Simulation summary

At the HSE06 level, a Ta dopant on a Zr site in monoclinic ZrO2 (P21/c) (charge 0, spin 1/2, about C1 symmetry, nucleus: O with 1 Ta at 2.15 Å and 3 Zr at 2.18 to 2.29 Å, 2.15 Å from the atom with the most spin) shows an isotropic ¹⁷O hyperfine coupling a of 1.64 MHz, an axial ¹⁷O hyperfine coupling b (A∥ = a + 2b) of -4.05 MHz, a quadrupole coupling eQVzz/h of ¹⁷O of -1.19 MHz, a field-gradient asymmetry η of 0.42, a net spin on the atom (in its Voronoi cell) of 0.041 electrons and a net p spin on the atom (in its PAW sphere) of 0.008 electrons. At the DD-PBE0 on HSE06 geometries level, a Si dopant on a Hf site next to an Al dopant on a Hf site in ordered Hf0.5Zr0.5O2 (Pc) (polar orthorhombic phase, Hf and Zr in alternate (001) planes, charge 0, spin 1/2, about C1 symmetry, nucleus: O with 2 Hf at 2.04 to 2.13 Å and 1 Zr at 2.15 Å, 4.85 Å from the atom with the most spin) (remark: a lower, rearranged state exists) shows an isotropic ¹⁷O hyperfine coupling a of -3.42 MHz, an axial ¹⁷O hyperfine coupling b (A∥ = a + 2b) of -3.01 MHz, a quadrupole coupling eQVzz/h of ¹⁷O of 1.37 MHz and a net spin on the atom (in its Voronoi cell) of 0.017 electrons. At the HSE06 level, an interstitial Cu atom next to a Zr dopant on a Hf site in monoclinic HfO2 (charge 0, spin 1/2, about C1 symmetry, nucleus: O with 3 Hf at 2.12 to 2.22 Å and 1 Zr at 2.32 Å, 2.32 Å from the atom with the most spin) (remark: this charge is never the stable one) shows an isotropic ¹⁷O hyperfine coupling a of -10.9 MHz, an axial ¹⁷O hyperfine coupling b (A∥ = a + 2b) of -6.86 MHz, a quadrupole coupling eQVzz/h of ¹⁷O of -0.50 MHz, a field-gradient asymmetry η of 0.07, a net spin on the atom (in its Voronoi cell) of 0.059 electrons and a net s spin on the atom (in its PAW sphere) of 0.001 electrons. At the r2SCAN on HSE06 geometries level, a Mg dopant on a Ga site next to a Fe dopant on a Ga site in beta-Ga2O3 (charge +1, spin 3/2, on the Ga site with 6 O at a mean 2.00 Å and the Ga site with 6 O at a mean 2.00 Å, about C1 symmetry, nucleus: O with 1 Fe at 1.75 Å, 1 Ga at 1.92 Å and 1 Mg at 2.17 Å, 1.75 Å from the atom with the most spin) (remark: the ground state is unsure; in a test radical the isotropic part was over 25% off the all-electron value) shows an isotropic ¹⁷O hyperfine coupling a of -13.1 MHz and an axial ¹⁷O hyperfine coupling b (A∥ = a + 2b) of 8.75 MHz. According to PBEsol on HSE06 geometries, a N dopant on an O site next to a Ge dopant on an Y site in bixbyite Y2O3 (charge +1, spin 1/2, on the Y site with 6 O at a mean 2.28 Å, about C1 symmetry, nucleus: O with 4 Y at 2.19 to 2.31 Å, 4.69 Å from the atom with the most spin) has an isotropic ¹⁷O hyperfine coupling a of -3.40 MHz, an axial ¹⁷O hyperfine coupling b (A∥ = a + 2b) of -2.05 MHz, a quadrupole coupling eQVzz/h of ¹⁷O of -0.73 MHz and a net spin on the atom (in its Voronoi cell) of 0.012 electrons. According to DD-PBE0 on HSE06 geometries, an interstitial Cu atom next to a Ge dopant on a Si site in α-quartz SiO2 (P3221) (charge +2, spin 1/2, about C1 symmetry, nucleus: O with 2 Si at 1.65 to 1.67 Å and 1 Cu at 2.24 Å, 2.24 Å from the atom with the most spin) has an isotropic ¹⁷O hyperfine coupling a of -18.3 MHz, an axial ¹⁷O hyperfine coupling b (A∥ = a + 2b) of -5.00 MHz and a net spin on the atom (in its Voronoi cell) of 0.022 electrons. At the PBEsol on HSE06 geometries level, an interstitial H atom next to a Mg dopant on an Al site in theta-Al2O3 (charge +1, spin 1/2, on the Al site with 6 O at a mean 1.93 Å, about C1 symmetry, nucleus: O with 2 Al at 1.83 to 1.98 Å and 1 Mg at 2.11 Å, with the most spin) (remark: HSE06, which gave the structure, may spread the hole too far) shows an isotropic ¹⁷O hyperfine coupling a of -18.4 MHz, an axial ¹⁷O hyperfine coupling b (A∥ = a + 2b) of -66.4 MHz, a quadrupole coupling eQVzz/h of ¹⁷O of -6.15 MHz and a net spin on the atom (in its Voronoi cell) of 0.448 electrons. At the PBEsol on HSE06 geometries level, a Pd dopant on a Mg site in MgO (charge 0, spin 1, about Oh symmetry, nucleus: O with 5 Mg at 2.04 to 2.11 Å and 1 Pd at 2.20 Å, 2.2 Å from the atom with the most spin, mean of 6 alike) shows an isotropic ¹⁷O hyperfine coupling a of -29.4 MHz, an axial ¹⁷O hyperfine coupling b (A∥ = a + 2b) of -9.90 MHz, a quadrupole coupling eQVzz/h of ¹⁷O of -2.59 MHz and a net spin on the atom (in its Voronoi cell) of 0.116 electrons.